First-principles data

A Ge substitutional on Al (Ge_Al) in Sc4InAl2GaN8 (space group P2/m) (sublattice concentration 1/4) was studied in PET-OMAD-S (machine-learned potential), where its substitutional energy equals 2.8 eV. Within PBE+D3(BJ), SnMoS4 (space group Cm) is found to have an E_form of -0.5 eV atom⁻¹. A neutral Hf vacancy defect (Vac_Hf) in HfZrTiN3 (space group P3m1) (24-atom supercell, elemental reference states) was studied in PBEsol, where its formation enthalpy equals 3.3 eV. Within PBE, the (010) MoGeO4 surface (space group Cmmm) (6.7-Å-thick slab) (remark: not the ground state) is found to have a vacuum work function of 5.3 eV.